Calculated properties

| Crystal | Case | Method | Remark | Result |
|---|---|---|---|---|
| unsupported (001) slab of rutile TiO<sub>2</sub> (space group P42/mnm) containing 10 cation layers | 2×2 supercell, 2 H<sub>2</sub>O adsorbed on each surface per 84 Å² cell | r2SCAN+rVV10 | the same calculation in HSE06 missed its lab check; sensitive to the arrangement of H; the k-mesh can miss a band edge | ionization energy from the bulk VBM averaged over both surfaces 7.06 eV |
| β-Si<sub>3</sub>N<sub>4</sub> | Se<sub>N</sub> defect, charge +1, on the N site with 3 Si at 1.73 to 1.74 Å, atom: N with 4 Si at 1.81 to 2.13 Å, 4.4 Å from the defect | PBEsol ΔSCF on r2SCAN geometries | such values missed their lab check | N 1s BE shift referenced to the same crystallographic site in the pristine host 1.32 eV; ΔE<sub>B</sub>(N 1s) relative to the perfect-crystal N site average 1.42 eV |
| gas-phase dissociative electron attachment e⁻ + dmap → CH2NMe2⁻ + MeCHO | parent molecule: 1-dimethylamino-2-propoxyl radical | B2GP-PLYP-D3(BJ)//ωB97X-D3(BJ) | not checked against measurements | thermochemical threshold at 0 K 0.18 eV |
| gaseous SiCl2(NEt2) | name: dichloro(diethylamido)silicon | B2GP-PLYP-D3(BJ)//ωB97X-D3(BJ) | not checked against measurements | ionisation energy (vertical) 7.52 eV; adiabatic ionisation energy 6.45 eV; vertical electron affinity EA_v 1.05 eV; adiabatic electron affinity 2.20 eV; vertical detachment energy of the anion 3.18 eV |
| non-crystalline Al<sub>2</sub>O<sub>3</sub> with 7.2 surface OH groups per square nanometer | reaction [C6H5N]H* + Mo(NtBu)2(NMe2)2 → [C6H5N]Mo(NtBu)2(NMe2)* + HNMe2 (Mo(NtBu)2(NMe2)2 = bis(tert-butylimido)bis(dimethylamido)molybdenum) at a full inhibitor layer of aniline (bound by aniline + OH* → C6H6N* + H2O; 4.5 per nm²), less one molecule per cell,, A = 1.11 nm², P = 10 Pa | transition-state theory on ωB97M-V//r2SCAN+rVV10 | not checked against measurements; one patch of a glass that a learned potential made; the slab has a lower form; with estimated vibrations | log k<sub>b</sub> (base 10, backward reaction, s⁻¹) at 250 °C 9.2; log10 of the fraction of impinging molecules that react at 250 °C -24.3 |
| fluorinated bixbyite In2O3(111), with 3.4 F per nm² | reaction In* + 3 F* + Al(CH3)3(g) → In vacancy + InF2(CH3)(g) + AlF(CH3)2(g) at a top In atom (originally bonded to 3 O and 3 F), 1.78 nm² cell | r2SCAN+rVV10 | this method missed its lab check on which materials etch | overall ΔE per removed atom 4.90 eV |
| surface reaction cyclo[CH<sub>2</sub>CHCHCHCHCH](ads) → C<sub>6</sub>H<sub>6</sub>(ads) + H(ads) on Mo(111) | - | rev-vdW-DF2 | - | length of the breaking C-H bond in the transition state 1.54 Å; abs(ν<sub>imag</sub>) at the TS, rigid slab 833 1/cm; net Bader charge of the adsorbate at the transition state -1.16 e; ΔE<sub>ZPE</sub>‡ for the forward reaction -0.15 eV |
| amorphous InGaZnO_x (In/Ga/Zn molar ratio 3/1/2) | In atom (bonded to 5 O at 2.09 to 2.34 Å), melt-quench model no. 5, without defects | HSE06 on r2SCAN geometries | such values missed their lab check, which had only other elements; a learned potential made the glass; the sign means little, as η is near 1 | quadrupole coupling constant C_Q of ¹¹⁵In 180 MHz |
| B1 MgO | V<sub>Mg</sub>-V<sub>O</sub> pair, minimum-energy configuration at every charge state | HSE | the supercell may bias an open shell's anisotropy; not checked against measurements | formation energy change ΔE<sub>form</sub> at the VBM for defect charge -1 and a -1.5% hydrostatic change in cell volume 49 meV; formation energy change ΔE<sub>form</sub> at the VBM for defect charge -1 and a +1.5% hydrostatic change in cell volume -58 meV; strain-induced change in formation energy of the defect in charge state -1 with the Fermi level at the valence band maximum, most favourable orientation, (001) biaxial strain of -2% -34 meV; strain-induced change in formation energy of the defect in charge state -1 with the Fermi level at the valence band maximum, most favourable orientation, (001) biaxial strain of +2% -229 meV; change in defect formation energy at -1% strain under uniaxial stress along [110] for charge state -1, most favorable orientation, Fermi level at the VBM -22 meV; change in defect formation energy at +1% strain under uniaxial stress along [110] for charge state -1, most favorable orientation, Fermi level at the VBM -89 meV |
| ligand exchange [Au(CH<sub>4</sub>N<sub>2</sub>S)(H<sub>2</sub>O)]⁺ + CH<sub>4</sub>N<sub>2</sub>S → [Au(CH<sub>4</sub>N<sub>2</sub>S)<sub>2</sub>]⁺ + H<sub>2</sub>O in water | ligand, in any protonation state: thiourea | ωB97M-V/C-PCM//B3LYP-D4 with no outer waters | the same calculation in ωB97M-V/SMD missed its lab check | log₁₀ K<sub>bind</sub> (25 °C) 12.7 |
| reaction Ni(CH3CH(CH2)CH3)(tmeda)Cl* → Ni(CH3C(CH2)CH3)(tmeda)Cl* + H* on Al/Ni-terminated NiAl(110) | tmeda: tetramethylethylenediamine | rev-vdW-DF2 | this method missed its lab check | energy barrier for the surface reaction from the adsorbed initial state 1.29 eV |
| formation of EtCp_ads and H_ads from EtCpH_ads on the Ir(211) slab | EtCpH: 1-ethylcyclopentadiene | optB88-vdW//rev-vdW-DF2 | not checked against measurements | energy of reaction with all species adsorbed separately -0.24 eV |
| the gas-phase ion-pair formation e⁻ + SiH3(CH2SiMe3) → SiH2(CH2SiMe3)⁺ (rearranged) + H⁻ + e⁻ | - | CCSD(T)//ωB97X-D3(BJ) | not checked against measurements | thermochemical threshold at 0 K 9.36 eV |
| cubic BAs | H<sub>i</sub>-H<sub>i</sub> pair, q = 0, C3v | r²SCAN | the cell may be too small | bond length r(H–As) at the defect centre (64-site cell, one-point Brillouin-zone sampling) 1.503 Å; d<sub>min</sub>(H–B) at the defect (64-atom host supercell, 1 k-point) 1.179 Å; net μ<sub>spin</sub> 0 Bohr magnetons |
| crystalline SiGe (F-43m) containing 6.25 Ga_Ge impurities per hundred Ge sites (1.5×10²¹ cm⁻³) | atomically ordered alloy, neutral dopants on a regular lattice, r2SCAN cell of the dopant-free crystal, SOC off | TASK on r2SCAN geometries | not checked against measurements | VBM shift upon doping, with host-core alignment 0.199 eV; VBM spectral weight 96 %; percentage contribution of gallium to the valence band maximum (VBM) 6.0 %; doping-induced conduction band edge shift (aligned at the host cores) 0.113 eV; Bloch character retained by the conduction band edge 99 %; atom-projected weight of Ga at the conduction band edge E<sub>C</sub> 2.3 % |
| methylated a-SiO<sub>2</sub> (SiOCH model) with 2.8 Si-CH<sub>3</sub> and 1.4 OH per nm² | pentanenitrile adsorbed, A = 1.45 nm², P = 10 Pa | transition-state theory on ωB97M-V//r2SCAN+rVV10 | not checked against measurements; one patch of a glass that a learned potential made; the slab may have a lower form | lg θ<sub>eq</sub> for molecular adsorption at 250 °C, with no reactions considered -5.1 |
| the reaction SiHCl3* → SiCl3* + H* on Si-terminated CoSi2(111) | - | harmonic transition-state theory on r2SCAN+rVV10//rev-vdW-DF2 | the same calculation in rev-vdW-DF2 missed its lab check on barriers | log10 of the rate constant of the forward reaction in s⁻¹ at 200 °C 7.3; log10 of the rate constant of the forward reaction in s⁻¹ at 300 °C 8.2; log10 of the rate constant of the forward reaction in s⁻¹ at 400 °C 8.8; log₁₀(k_−1/s⁻¹), reverse step, per site with θ = 1 for each reacting adsorbate, T = 300 °C -2.1; base-10 logarithm of the reactive sticking coefficient at 300 °C -4.5 |
| a-In-Zn-O (cation ratio In:Zn = 2:1) | O atom (neighbours In at 2.05 Å (which has 4 O), In at 2.16 Å (6 O), In at 2.38 Å (6 O), In at 2.41 Å (6 O); 1.82 Å from the defect) at an O vacancy (charge +2; the missing O was bonded to 3 In; nearest metals In at 2.2 Å, In at 2.4 Å, In at 2.6 Å, In at 3.2 Å and Zn at 3.3 Å) | LAK on r2SCAN geometries | such values missed their lab check; a learned potential made the glass; the sign means little, as η is near 1 | ¹⁷O C_Q 2.28 MHz; EFG asymmetry parameter η 0.83 |
| gaseous WF2 | name: tungsten difluoride | CCSD(T)//ωB97X-D3(BJ) | not checked against measurements; a ground state's spin is unsure | ionisation energy (vertical) 8.62 eV; adiabatic ionisation energy 8.54 eV; vertical electron affinity EA_v 1.14 eV; adiabatic electron affinity 1.07 eV; vertical detachment energy of the anion 1.45 eV |
| hexagonal wurtzite AlN(0001) slab between the Co-terminated (001) surfaces of two CoSi<sub>2</sub> electrodes shorted together | 8 cation planes thick, fluorite-type CoSi2 strained to fit the film, abrupt single-domain model, planes counted from the interface that the polarization points away from | r2SCAN+rVV10 | not checked against measurements; an electrode reconstructed | layer-resolved out-of-plane cation–anion polar shift (cation layer 1) 0.55 Å; layer-resolved out-of-plane cation–anion polar shift (cation layer 2) 0.56 Å; layer-resolved out-of-plane cation–anion polar shift (cation layer 3) 0.57 Å; layer-resolved out-of-plane cation–anion polar shift (cation layer 4) 0.57 Å; layer-resolved out-of-plane cation–anion polar shift (cation layer 5) 0.57 Å; layer-resolved out-of-plane cation–anion polar shift (cation layer 6) 0.57 Å |
| intermediate of the gas-phase ligand exchange Rh(acac)(cod) + BH3 → RhH(cod) + BH2OC(CH3)(CHC(CH3)(O)) | singlet, with both the old and the new bonds; acac: acetylacetonate, cod: 1,5-cyclooctadiene | ωB97X-D3(BJ) | - | Rh-O bond length (bond that breaks during the reaction) 2.08 Å; Rh-O Mayer bond order (bond broken by the reaction) 0.23; B-H bond length (bond that breaks during the reaction) 1.27 Å; B-H Mayer bond order (bond broken by the reaction) 0.76; r_Rh–H (bond formed during the reaction) 1.89 Å; Mayer bond order (MBO) of the Rh–H bond created during the reaction 0.20 |
| hcp Ru(0001) / 1 atomic plane of hcp Ti(0001) / hcp Ru(0001) junction | bottom layer first, near-coincidence cell with 16, 13 and 16 surface unit cells, strain no more than 1.5%, twist angles between neighbouring crystals' close-packed directions θ<sub>1</sub> = 14°, θ<sub>2</sub> = 14° | r²SCAN | an idealized interface | net charge per unit area of the bottom Ru from Bader analysis -7.9 e/nm²; Q<sub>Bader</sub>/A of the Ti 15.8 e/nm²; Q<sub>Bader</sub>/A of the upper Ru -7.9 e/nm² |
| a-InGaZnO<sub>4</sub> (low density, 4.75 g/cc) | In atom (with a share of the trapped electrons; neighbours O at 2.10, 2.14, 2.33 and 2.48 Å; nearest metal Zn at 2.66 Å; 2.98 Å from the defect) at interstitial H (charge -1; as a hydroxyl; nearest metals Zn at 2.5 Å, In at 2.6 Å, Zn at 2.6 Å, In at 3.0 Å and Zn at 3.0 Å) | LAK ΔSCF on r2SCAN geometries | not checked against measurements; a learned potential made the glass; it may ionize in a larger cell; metals trap two of the electrons, and in HSE06 such forms are almost never as stable as charge +1; without the cell's charged background, about 0.2 eV higher per unit of positive charge | In 3d core-level binding energy shift relative to the In average in the defect-free film -0.88 eV |
| SiH<sub>3</sub>SiH<sub>2</sub>SiH<sub>2</sub>/t-WSi<sub>2</sub>(112) (Si-terminated) | - | RPBE//rev-vdW-DF2 | the same calculation in rev-vdW-DF2 missed its lab check | ΔE<sub>form</sub> (ref. SiH<sub>4</sub>(g) and H<sub>2</sub>(g)) -0.23 eV |